First-principles data

vacuum-separated HfO2 (001) slab containing 6 cation planes and constructed from the non-centrosymmetric orthorhombic structure (space group Pca2_1), polarization along c, 1×2 surface cell, positive and negative polar surfaces bearing 2 OH⁻ and 2 H⁺ respectively, Mg-doped (1 on Hf sites, with 1 O vacancy, per 52 Å² cell), dopants in the surface cation layer on the positive side
functional: PBEsol on r2SCAN+rVV10 geometries
remark: the same calculation in r2SCAN+rVV10 missed its lab check; the doped film is only metastable with the dopants in the middle
segregation energy from the film's middle (negative if favorable): -0.451 eV per Mg